With r²SCAN+D4, we obtain for tetragonal Hg4MgSTe4 (I-4m2) (+0.75% (001) biaxial strain) a calculated E_g^dir of 0.169 eV.

Calculations on trigonal Ga5AlAs4Bi2 (P3m1) with r2SCAN yield a calculated electronic band gap of 0.00 eV.

Calculations on orthorhombic Li2RbF3 (Immm) with r2SCAN yield a frequency of the lowest Γ-point optical mode (negative values denote imaginary frequencies) of 110.5 cm^-1, an average high-frequency dielectric constant of 2.090 and a n_avg (long-wavelength limit, mean over directions) of 1.446.

Calculations on Sc2TiO (P63/mmc) with HSE06 yield a formation energy per atom of -1.48 eV atom⁻¹.

With HSE06, we obtain for TiPd5Zn (P4/mmm) a single-crystal elastic constant C33 of 159.0 GPa, a single-crystal elastic constant C44 of 82.66 GPa, a ν_VRH of 0.334, a polycrystalline longitudinal sound velocity of 4.730 km/s, a transverse wave speed c_T in a polycrystalline solid of 2.362 km/s and a Debye temperature from elastic constants of 316.3 K.

With r²SCAN+D4, we obtain for Li2HgBr4 (I-42m) a mean atomic volume of 28.5 Å^3/atom.

With r²SCAN+D3(BJ), we obtain for rhombohedral LuOH (R-3m) an average electron effective mass of 0.72 m_0.

Calculations on tetragonal Ir4Ru2CrTi (P4/mmm) with PBEsol+SOC (remark: doubtful: it includes the strain energy of another functional's geometry) yield an alloy formation enthalpy from the P4/mmm parent compounds TiCrIr6 and TiCrRu6 of -41.94 meV per atom.

With r2SCAN, we obtain for monoclinic Pd2Ba2Si3Ge3 (C2) a mean atomic volume of 20.8 Å^3/atom.

Calculations on Sr2Ru4Si2AsP (Amm2) (-3% uniaxial strain along [010]) with mBEEF yield a near-Fermi-level density of states (DOS, window half-width ≈ 0.2 eV) of 0.450 states/eV per atom and a uniaxial stress (+ tensile, − compressive) of -7.556 GPa.

Calculations on Bi2As2STe5 (R3m) with BEEF-vdW yield a formation energy per atom of -0.11 eV atom⁻¹.

Calculations on hexagonal close-packed tin with BEEF-vdW yield a near-Fermi-level density of states (DOS, window half-width ≈ 0.2 eV) of 0.550 states/eV per atom, an unscreened plasma energy averaged over polarisation directions of 9.653 eV, an in-plane Drude plasma frequency of 9.469 eV, a ħω_p,c of 10.01 eV, a direction-averaged ρλ of 7.249 10⁻¹⁶ Ω m² and an in-plane ρλ product of 7.575 10⁻¹⁶ Ω m².

Calculations on monoclinic Cd4BeMgSe2Te4 (C2) (+2% uniaxial deformation along [010], cell otherwise fixed) with PET-MAD-S 1.6 (machine-learned potential) yield a total energy per atom referenced to zero strain of 2.113 meV per atom and a uniaxial stress (+ tensile, − compressive) of 1.111 GPa.

With LDA, we obtain for tetragonal GaRuMg (I4mm) a near-Fermi-level density of states (DOS, window half-width ≈ 0.2 eV) of 0.492 states/eV per atom and a mean Fermi velocity ⟨v_F⟩ of 4.118 10⁵ m/s.

With PBEsol+D3, we obtain for orthorhombic PSF3 (thiophosphoryl fluoride) (Pmn21) (at 1 GPa) a mean atomic volume of 15.4 Å^3/atom.

With r2SCAN, we obtain for BaAgSi3 (I4mm) a mean atomic volume of 21.0 Å^3/atom.

Calculations on monoclinic WF3 (tungsten trifluoride) (C2/m) (+2.4% biaxial strain parallel to (001), zero out-of-plane strain) with HSE06 yield a calculated E_g^dir of 1.109 eV.

Calculations on triclinic GaHg2CuSe2S2 (P1) with r2SCAN yield an average bond length from S to its 4 closest atoms of 2.437 Å.

Calculations on cubic RuNb3 (Fm-3m) (at 5 GPa) with r2SCAN yield a near-Fermi-level density of states (DOS, window half-width ≈ 0.2 eV) of 0.539 states/eV per atom and a mean Fermi velocity ⟨v_F⟩ of 5.630 10⁵ m/s.

Calculations on SnPb (P4/mmm) with PBEsol (remark: doubtful: differences from other cells or methods may come from unequal k-meshes, smearings or other settings) yield a linear CTE α_avg (300 K) of 24.36 ppm/K and a macroscopic Grüneisen parameter at 300 K of 2.581.

With HSE06, we obtain for tetragonal Al2MgGeN4 (I-4) a calculated electronic band gap of 4.46 eV.

With HSE06, we obtain for orthorhombic ZnPtTi4 (Cmmm) a formation energy per atom of -0.48 eV atom⁻¹.

With r²SCAN+rVV10, we obtain for trigonal ZnSbP (P3m1) a near-Fermi-level density of states (DOS, window half-width ≈ 0.2 eV) of 0.323 states/eV per atom, a mean Fermi velocity ⟨v_F⟩ of 9.174 10⁵ m/s, a Voigt–Reuss–Hill shear modulus of 33.64 GPa, a Hill-averaged Young's modulus of 87.59 GPa, a single-crystal elastic constant C11 of 129.5 GPa and a single-crystal elastic constant C12 of 37.77 GPa.

With MACE-MPA-0 (machine-learned potential), we obtain for CaSiP2O8 (C2/m) a formation energy per atom of -2.73 eV atom⁻¹.